DFT results

* tetragonal Ti3MnFe2 (space group P4/mmm), neutral manganese antisite on the iron site (Mn_Fe), 24 atoms per supercell: PBEsol mean outward shift of the defect site's first shell of neighbours -0.006 Å, largest shift of a host atom 0.009 Å
* PtAu7 (space group Fm-3m), neutral Au vacancy (next to 10 Au and 2 Pt), 32-atom cell: r2SCAN mean outward shift of the defect site's first shell of neighbours -0.056 Å, largest shift of a host atom 0.076 Å
* tetragonal Ti3MoRuCo (space group P4mm), neutral cobalt antisite on the ruthenium site (Co_Ru), 24 atoms per supercell: r2SCAN mean outward shift of the defect site's first shell of neighbours -0.008 Å, largest shift of a host atom 0.045 Å
* orthorhombic HfTi3Ge4 (space group Pmmm), neutral vacancy on the titanium sublattice (V_Ti) (next to 8 Ge and 4 Ti), 32 atoms per supercell: r2SCAN mean outward shift of the defect site's first shell of neighbours -0.068 Å, largest shift of a host atom 0.183 Å
* tetragonal Ta4Mn5Al (space group P4/mmm), neutral vacancy on the aluminum sublattice (V_Al), 40 atoms per supercell: r2SCAN (remark: doubtful: the reference from which the result counts may be unsound) mean outward shift of the defect site's first shell of neighbours -0.052 Å, largest shift of a host atom 0.134 Å
* trigonal Hf2VN3 (space group P-3m1), neutral vacancy on the vanadium sublattice (v_V), 24 atoms per supercell: r2SCAN (remark: doubtful) mean outward shift of the defect site's first shell of neighbours 0.088 Å, largest shift of a host atom 0.096 Å
* MnGa6 (space group Cmcm), neutral Ga vacancy (site 2 of 3), 28-atom cell: PBEsol mean outward shift of the defect site's first shell of neighbours -0.103 Å, largest shift of a host atom 0.400 Å
* Ti2CrMoC4 (space group P-1), neutral Ti vacancy, 32-atom cell: r2SCAN mean outward shift of the defect site's first shell of neighbours 0.037 Å, largest shift of a host atom 0.156 Å
* rhombohedral Sc4Rh2PdZn (space group R-3m), neutral palladium antisite on the rhodium site (Pd_Rh), 32 atoms per supercell: r2SCAN mean outward shift of the defect site's first shell of neighbours 0.026 Å, largest shift of a host atom 0.032 Å
* In3Al2Sb5 (space group Cm), neutral Al-on-In antisite (site 1 of 2), 30-atom cell: r2SCAN mean outward shift of the defect site's first shell of neighbours -0.124 Å, largest shift of a host atom 0.135 Å
* tetragonal Co4Ni3Ag (space group P-4m2), neutral vacancy on the nickel sublattice (V_Ni) (next to 4 Ag, 4 Co and 4 Ni), 32 atoms per supercell: r2SCAN mean outward shift of the defect site's first shell of neighbours -0.010 Å, largest shift of a host atom 0.122 Å
* orthorhombic ZnCrAlS4 (space group Imma), neutral chromium antisite on the aluminum site (Cr_Al), 28 atoms per supercell: r2SCAN mean outward shift of the defect site's first shell of neighbours 0.002 Å, largest shift of a host atom 0.004 Å